Simulation summary

Compound  Space group  System  Theory  Result
Mg6GeO8  Fm-3m  at 6 GPa  r2SCAN meta-GGA  frequency of the lowest Γ-point optical mode (negative values denote imaginary frequencies) 225.9 1/cm; average κL at 300 K 21.23 W m⁻¹ K⁻¹; mean phonon thermal conductivity κph at 300 K, excluding phonon-isotope scattering 22.07 W m⁻¹ K⁻¹
Pt4Ir  I4/m  +2% uniaxial strain along [110]  HSE06 hybrid DFT  frequency of the lowest Γ-point optical mode (negative values denote imaginary frequencies) 81.92 1/cm
RbAgSe  P4/nmm  -  PET-OMat-S (machine-learned potential)  frequency of the lowest Γ-point optical mode (negative values denote imaginary frequencies) 34.05 1/cm
Ga2InP2Sb  Imm2  -2.25% uniaxial strain along [010]  r2SCAN meta-GGA  frequency of the lowest Γ-point optical mode (negative values denote imaginary frequencies) 49.05 1/cm
SrPbHgO2ICl  Cm  -  HSE06 hybrid DFT  frequency of the lowest Γ-point optical mode (negative values denote imaginary frequencies) 48.91 1/cm
AuNb2Ti3  P4/mmm  -  DFT (PBEsol)  frequency of the lowest Γ-point optical mode (negative values denote imaginary frequencies) 81.45 1/cm
Hg2MgSe3  Cmc2_1  -  PET-OMAD-S (machine-learned potential)  frequency of the lowest Γ-point optical mode (negative values denote imaginary frequencies) 18.86 1/cm; average κL at 300 K 0.349 W m⁻¹ K⁻¹; mean phonon thermal conductivity κph at 300 K, excluding phonon-isotope scattering 0.350 W m⁻¹ K⁻¹
MoSi2  P4/mmm  -  SevenNet-l3i5 (machine-learned potential)  frequency of the lowest Γ-point optical mode (negative values denote imaginary frequencies) 206.6 1/cm
ordered YAgSe1.5S0.5  Cm  at 6 GPa  DFT (PBEsol)  frequency of the lowest Γ-point optical mode (negative values denote imaginary frequencies) 62.63 1/cm; ε∞ (isotropic average) 9.482; direction-averaged n(0) 3.079
NaCl2  I4/mmm  -  r2SCAN meta-GGA  frequency of the lowest Γ-point optical mode (negative values denote imaginary frequencies) 28.36 1/cm
CoTeI  Pmmn  -  r2SCAN+rVV10  frequency of the lowest Γ-point optical mode (negative values denote imaginary frequencies) 53.30 1/cm
AgGaSe2O8  C2/m  -2% biaxial strain in the (001) plane  r2SCAN meta-GGA  frequency of the lowest Γ-point optical mode (negative values denote imaginary frequencies) 48.26 1/cm; ε∞ (isotropic average) 3.305; direction-averaged n(0) 1.818
Ba2SeH2  P-3m1  -  r2SCAN meta-GGA  frequency of the lowest Γ-point optical mode (negative values denote imaginary frequencies) 70.71 1/cm; ε∞ (isotropic average) 4.045; direction-averaged n(0) 2.011; birefringence Δn (ne − no) -0.006
Ga2Ir2YMg  P-3m1  -  HSE12s  frequency of the lowest Γ-point optical mode (negative values denote imaginary frequencies) 80.28 1/cm
NbIrCo2  P4/mmm  +1.6% biaxial strain in the (110) plane, other dimensions held  HSEsol  frequency of the lowest Γ-point optical mode (negative values denote imaginary frequencies) 149.3 1/cm
beta-Be3N2  -  -  HSE06 hybrid DFT  frequency of the lowest Γ-point optical mode (negative values denote imaginary frequencies) 249.0 1/cm